the second transition state in the aqueous cleavage of the Si-C bond of Si(OH)3-CH2SiH3 (a cluster model of SiC or SiCO) by OH⁻, 2 further explicit waters, etchant at 1 mol/L, associative path; at this point: Si-C breaks and H transfer by ωB97M-V/SMD//B3LYP-D4 → Si-C Wiberg bond order (bond to the leaving group) 0.17, intrinsic atomic orbital charge on the central Si 1.89 e, intrinsic atomic orbital charge on the leaving C -1.25 e
third transition state in the aqueous cleavage of the Si-C bond of SiF3-CH3 (a cluster model of a low-k organosilicate) by F⁻, 4 further explicit waters, etchant at 1 mol/L, associative path; at this point: Si-C breaks and H transfer by ωB97M-V/SMD//B3LYP-D4 → Si-C Wiberg bond order (bond to the leaving group) 0.37, intrinsic atomic orbital charge on the central Si 1.97 e, intrinsic atomic orbital charge on the leaving C -0.91 e